Simulation summary

At the RPBE on r²SCAN geometries level, rhodium interstitial in amorphous WSi2 (starting positions at the largest voids, after relaxation, mean over sites) (remark: the same calculation in r2SCAN missed its lab check; a learned potential made the glass; a lower path may be missing; other atoms move most in some hops; single hops understate the barrier to diffusion) shows a min Em (single hop) of 1.20 eV and a solution energy at the transition state of the lowest-barrier hop (bulk Rh reference) of -0.65 eV.
At the RPBE on r²SCAN geometries level, ruthenium interstitial in amorphous W4N (starting positions at the largest voids, after relaxation, mean over sites) (remark: the same calculation in r2SCAN missed its lab check; a learned potential made the glass; other atoms move most in some hops; single hops understate the barrier to diffusion) shows a min Em (single hop) of 1.33 eV and a solution energy at the transition state of the lowest-barrier hop (bulk Ru reference) of 2.35 eV.
At the r²SCAN level, an extra Si atom in amorphous Ta4N5 (relaxed from the largest voids, mean over sites) (remark: this method missed its lab check; a learned potential made the glass; the glass settled further at some sites; single hops understate the barrier to diffusion) shows a min Em (single hop) of 1.17 eV and a solution energy at the transition state of the lowest-barrier hop (bulk Si reference) of 1.72 eV.
At the r²SCAN level, phosphorus interstitial in amorphous TaN (starting positions at the largest voids, after relaxation, mean over sites) (remark: this method missed its lab check; a learned potential made the glass; the glass settled further at some sites; single hops understate the barrier to diffusion) shows a min Em (single hop) of 1.72 eV and a solution energy at the transition state of the lowest-barrier hop (bulk P reference) of 1.93 eV.
At the PBEsol on r²SCAN geometries level, magnesium interstitial in amorphous Ta4N5 (starting positions at the largest voids, after relaxation, mean over sites) (remark: the same calculation in r2SCAN missed its lab check; a learned potential made the glass; the glass settled further at some sites; other atoms move most in some hops; single hops understate the barrier to diffusion) shows a min Em (single hop) of 1.22 eV and a solution energy at the transition state of the lowest-barrier hop (bulk Mg reference) of 0.66 eV.
At the PBEsol on r²SCAN geometries level, an extra Mg atom in amorphous W2C (relaxed from the largest voids, mean over sites) (remark: the same calculation in r2SCAN missed its lab check; a learned potential made the glass; single hops understate the barrier to diffusion) shows a min Em (single hop) of 3.01 eV and a solution energy at the transition state of the lowest-barrier hop (bulk Mg reference) of 3.90 eV.
At the RPBE on r²SCAN geometries level, silver interstitial in amorphous NbN (starting positions at the largest voids, after relaxation, mean over sites) (remark: the same calculation in r2SCAN missed its lab check; a learned potential made the glass; the glass settled further at some sites; other atoms move most in some hops; some hops don't start from their lowest state; single hops understate the barrier to diffusion) shows a min Em (single hop) of 1.98 eV and a solution energy at the transition state of the lowest-barrier hop (bulk Ag reference) of 3.65 eV.
According to PBEsol on r²SCAN geometries, gallium interstitial in amorphous TaN (starting positions at the largest voids, after relaxation, mean over sites) (remark: the same calculation in r2SCAN missed its lab check; a learned potential made the glass; the glass settled further at some sites; single hops understate the barrier to diffusion) has a min Em (single hop) of 1.70 eV and a solution energy at the transition state of the lowest-barrier hop (bulk Ga reference) of 2.67 eV.